Computed values

Formula & Symmetry & Case & Theory & Remark & top zone-centre optical mode [1/cm] \\
\hline
SnSi₃C₂Ge₂ & P3m1 & - & PET-MAD-S 1.6 (machine-learned potential) & without LO-TO splitting & 772 \\
YAg₂ & I4/mmm & lattice fixed to that of ScAg₂ & DFT (PBE) & without LO-TO splitting & 204 \\
B2 CoFe & Pm-3m & - & DFT (PBEsol) & doubtful; without LO-TO splitting & 249 \\
ZrSn3Te8 & P-3m1 & - & rVV10 & without LO-TO splitting & 176 \\
CdZnSe₂ & P3m1 & - & PBE+D3(BJ) & without LO-TO splitting & 210 \\
In₄As₃P & P-43m & (001) in-plane biaxial strain of +1.6% & GFN1-xTB (tight binding) & without LO-TO splitting & 317 \\
Li₂CuSn & F-43m & lattice fixed to that of Li₂AuSn & PET-OMat-S (machine-learned potential) & without LO-TO splitting & 320 \\
Ge₂CTe₆ & C222 & - & MACE-MPA-0 (machine-learned potential) & without LO-TO splitting & 400 \\